{"compound": "diamond (carbon)", "system": "Sn on a lattice site adjacent to Mg on a lattice site, charge +1, spin 1/2, about Cs symmetry, nucleus: C with 4 C at 1.52 to 1.55 Å, 2.37 Å from the atom with the most spin, mean of 4 alike", "method": "HSE06 hybrid DFT", "principal ¹³C hyperfine value (smallest in size) [MHz]": 5.18, "principal ¹³C hyperfine value (middle in size) [MHz]": 5.30, "principal ¹³C hyperfine value (largest in size) [MHz]": 12.7, "core-polarization part of the isotropic ¹³C hyperfine coupling [MHz]": -2.48}
{"compound": "4H-silicon carbide", "space_group": "P6₃mc, hexagonal", "system": "substitutional Cd on the Si site, 4H polytype, charge +1, spin 3/2, on the hexagonal site of Si, about C3v symmetry, nucleus: C with 3 Si at 1.86 Å and 1 Cd at 2.18 Å, with the most spin, mean of 4 alike", "method": "HSE06 hybrid DFT", "principal ¹³C hyperfine value (smallest in size) [MHz]": -1.92, "principal ¹³C hyperfine value (middle in size) [MHz]": -2.18, "principal ¹³C hyperfine value (largest in size) [MHz]": 38.3, "core-polarization part of the isotropic ¹³C hyperfine coupling [MHz]": -17.2}